Simulation summary

We ran B2GP-PLYP-D3(BJ)//ωB97X-D3(BJ) on the gas-phase dissociative electron attachment e⁻ + Si(OH)4 → Si(OH)3 + OH⁻ (remark: not checked against measurements) and found that its thermochemical onset at 0 K is 4.08 eV. We ran PBE0-D3(BJ)//ωB97X-D3(BJ) on the gas-phase dissociative electron attachment e⁻ + TaCl2(NMe2) → TaCl2⁻ + NMe2 (remark: not checked against measurements; a ground state's spin is unsure) and found that its thermochemical onset at 0 K is 2.54 eV. When the reaction HCOCl(g) + e⁻ → HCO⁻(g) + Cl(g) is calculated with CCSD(T)//ωB97X-D3(BJ) (remark: not checked against measurements), the thermochemical onset at 0 K is 3.17 eV. When the gas-phase dissociative electron attachment e⁻ + SiF3(OH) → SiF3⁻ + OH is calculated with CCSD(T)//ωB97X-D3(BJ) (remark: not checked against measurements), the thermochemical onset at 0 K is 3.62 eV. When the gas-phase EI fragmentation TaOI + e⁻ → [TaI]⁺ + O + 2e⁻ is calculated with ωB97M-V//ωB97X-D3(BJ) (remark: not checked against measurements; a ground state's spin is unsure), the thermochemical onset at 0 K is 15.19 eV. We ran CCSD(T)//ωB97X-D3(BJ) on the gas-phase EI fragmentation ICN + e⁻ → [CI]⁺ + N + 2e⁻ (parent molecule: cyanogen iodide) and found that its thermochemical onset at 0 K is 16.54 eV. When the reaction ZnCl(OH)(g) + e⁻ → Zn(OH)⁻(g) + Cl(g) is calculated with ωB97M-V//ωB97X-D3(BJ) (remark: not checked against measurements), the thermochemical onset at 0 K is 2.94 eV. When the gas-phase dissociative ionization e⁻ + Ni(CO)2(CNMe) → Ni(CO)2⁺ + CNMe + 2 e⁻ (CNMe: methyl isocyanide) is calculated with B2GP-PLYP-D3(BJ)//ωB97X-D3(BJ) (remark: not checked against measurements; the double hybrid and the other functionals disagree), the thermochemical onset at 0 K is 10.93 eV. We ran ωB97M-V//ωB97X-D3(BJ) on the gas-phase dissociative ionization e⁻ + AlMeEt → AlEt + CH3⁺ + 2 e⁻ (remark: not checked against measurements) and found that its thermochemical onset at 0 K is 11.55 eV. We ran PBE0-D3(BJ)//ωB97X-D3(BJ) on the gas-phase ion-pair formation e⁻ + Fe(PF3)3 → Fe(PF3)2⁺ + PF3⁻ + e⁻ (remark: not checked against measurements) and found that its thermochemical onset at 0 K is 8.02 eV. When the gas-phase dissociative ionization e⁻ + GaF3(SMe2) → GaF2(SMe2) + F⁺ + 2 e⁻ is calculated with PBE0-D3(BJ)//ωB97X-D3(BJ) (remark: not checked against measurements), the thermochemical onset at 0 K is 22.78 eV. We ran ωB97M-V//ωB97X-D3(BJ) on dissociative electron ionisation of an isolated MoSCl molecule giving neutral MoCl, S⁺ and 2 outgoing electrons (remark: not checked against measurements) and found that its thermochemical onset at 0 K is 14.63 eV. When the Br⁻ + GeBr⁺ ion-pair channel of gas-phase GeBr2 under electron impact is calculated with ωB97M-V//ωB97X-D3(BJ) (remark: not checked against measurements), the thermochemical onset at 0 K is 7.36 eV. We ran B2GP-PLYP-D3(BJ)//ωB97X-D3(BJ) on the gas-phase dissociative ionization e⁻ + Rh(cod) → Rh⁺ + cod + 2 e⁻ (cod: 1,5-cyclooctadiene) (remark: not checked against measurements; an atom's spin-orbit lowering may be too small) and found that its thermochemical onset at 0 K is 10.52 eV. When the gas-phase dissociative electron attachment e⁻ + MoF2(NH2) → MoF2⁻ + NH2 is calculated with CCSD(T)//ωB97X-D3(BJ) (remark: not checked against measurements; a ground state's spin is unsure), the thermochemical onset at 0 K is 2.34 eV. We ran PBE0-D3(BJ)//ωB97X-D3(BJ) on the Br⁻ + GaCl2⁺ ion-pair channel of gas-phase GaCl2Br under electron impact (remark: not checked against measurements) and found that its thermochemical onset at 0 K is 8.43 eV. We ran CCSD(T)//ωB97X-D3(BJ) on the gas-phase electron-impact dissociative ionization Bi(OH) + e⁻ → OH⁺ + Bi + 2e⁻ (remark: not checked against measurements) and found that its thermochemical onset at 0 K is 15.60 eV. When the gas-phase ion-pair formation e⁻ + AsH2(OtBu) → AsH(OtBu)⁺ + H⁻ + e⁻ is calculated with r2SCAN-D4//ωB97X-D3(BJ) (remark: not checked against measurements), the thermochemical onset at 0 K is 9.69 eV. We ran ωB97M-V//ωB97X-D3(BJ) on the gas-phase dissociative ionization e⁻ + AuMe(NH3) → AuMe + NH3⁺ + 2 e⁻ (remark: not checked against measurements) and found that its thermochemical onset at 0 K is 11.39 eV. When dissociative electron ionisation of an isolated RuCl(CO)3 molecule giving neutral Ru(CO)3, Cl⁺ and 2 outgoing electrons is calculated with B2GP-PLYP-D3(BJ)//ωB97X-D3(BJ) (remark: not checked against measurements), the thermochemical onset at 0 K is 16.12 eV. When the gas-phase dissociative ionization e⁻ + SnMe3(NMe2) → SnMe2(NMe2) + CH3⁺ + 2 e⁻ is calculated with r2SCAN-D4//ωB97X-D3(BJ) (remark: not checked against measurements), the thermochemical onset at 0 K is 12.60 eV. When the gas-phase ion-pair formation e⁻ + SbO2 → SbO⁺ + O⁻ + e⁻ is calculated with r2SCAN-D4//ωB97X-D3(BJ) (remark: not checked against measurements), the thermochemical onset at 0 K is 9.99 eV. We ran B2GP-PLYP-D3(BJ)//ωB97X-D3(BJ) on the F⁻ + MoF3⁺ ion-pair channel of gas-phase MoF4 under electron impact (remark: not checked against measurements) and found that its thermochemical onset at 0 K is 10.65 eV. When the gas-phase dissociative electron attachment e⁻ + HfCl2(OH)2 → HfCl(OH)2 + Cl⁻ is calculated with r2SCAN-D4//ωB97X-D3(BJ) (remark: not checked against measurements), the thermochemical onset at 0 K is 1.74 eV.